Within r²SCAN+rVV10, C (space group P63/mmc) (graphitic structure, in shear on (10-10) along [-12-10], other stresses relaxed) (remark: past the first instability in r2SCAN+rVV10) is found to have a strain normal to the plane (at 21% shear strain) of 2.3 %, a strain normal to the plane (at 24.5% shear strain) of 3.2 %, a strain normal to the plane (at 25.4% shear strain) of 3.4 %, a strain normal to the plane (at 26.2% shear strain) of 3.6 %, a strain normal to the plane (at 28% shear strain) of 4.1 % and a strain normal to the plane (at 31.5% shear strain) of 5.5 %.
Ni₂Al₃ (space group P-3m1) (D5_13, shear on the (11-20) plane in the [0001] direction, remaining stresses relaxed to zero) was studied in DFT-r2SCAN (remark: the indices depend on the axes' setting, which may be turned 180° about c from the usual one), where its strain normal to the plane (at 1.4% shear strain) equals 0.0 %, its strain normal to the plane (at 3.5% shear strain) equals 0.1 %, its strain normal to the plane (at 7% shear strain) equals 0.3 %, its strain normal to the plane (at 10.5% shear strain) equals 0.7 %, its strain normal to the plane (at 14% shear strain) equals 1.2 % and its strain normal to the plane (at 17.5% shear strain) equals 1.8 %.
Within DFT-r2SCAN, Si (space group P6₃/mmc) (hexagonal-diamond structure, in shear on (0001) along [2-1-10], other stresses relaxed) is found to have a strain normal to the plane (at 1.4% shear strain) of 0.0 %, a strain normal to the plane (at 3.5% shear strain) of 0.0 %, a strain normal to the plane (at 7% shear strain) of 0.0 %, a strain normal to the plane (at 10.5% shear strain) of -0.1 %, a strain normal to the plane (at 14% shear strain) of -0.1 % and a strain normal to the plane (at 17.5% shear strain) of -0.2 %.
Ru (space group Fm-3m) ((111)[11-2] shear superimposed on a constant hydrostatic tensile stress of 2 GPa, other stress components relaxed, stress and strain relative to the hydrostatic state) was studied in DFT-r2SCAN, where its strain normal to the plane (at 1.4% shear strain) equals 0.0 %, its strain normal to the plane (at 3.5% shear strain) equals 0.1 % and its strain normal to the plane (at 7% shear strain) equals 0.2 %.
BeTe (space group F-43m) (pure shear stress on the (111) plane in the [11-2] direction) was studied in DFT-r2SCAN, where its strain normal to the plane (at 21% shear strain) equals 0.5 %, its strain normal to the plane (at 24.5% shear strain) equals 0.5 %, its strain normal to the plane (at 28% shear strain) equals 0.5 %, its strain normal to the plane (at 31.5% shear strain) equals 0.4 %, its strain normal to the plane (at 35% shear strain) equals 0.3 % and its strain normal to the plane (at 38.5% shear strain) equals 0.2 %.
Within DFT-r2SCAN, AuSn (space group P6₃/mmc) (NiAs-type, (10-10)[-12-10] shear, other stress components relaxed) is found to have a strain normal to the plane (at 21% shear strain) of -0.4 %, a strain normal to the plane (at 24.5% shear strain) of -0.7 % and a strain normal to the plane (at 28% shear strain) of -1.1 %.
Within DFT-r2SCAN, Pt (space group Fm-3m) (pure shear stress on the (110) plane in the [1-10] direction) (remark: a lower, probably false magnetic state was set aside) is found to have a strain normal to the plane (at 1.4% shear strain) of 0.0 % and a strain normal to the plane (at 3.5% shear strain) of -0.1 %.
Within DFT-r2SCAN, CoSi2 (space group Fm-3m) (fluorite-type structure, in shear on (111) along [1-10], other stresses relaxed) (remark: past the first instability in r2SCAN) is found to have a strain normal to the plane (at 14% shear strain) of -1.7 %, a strain normal to the plane (at 17.5% shear strain) of -2.6 %, a strain normal to the plane (at 21% shear strain) of -3.3 %, a strain normal to the plane (at 24.5% shear strain) of -4.0 %, a strain normal to the plane (at 28% shear strain) of -4.9 % and a strain normal to the plane (at 31.5% shear strain) of -5.1 %.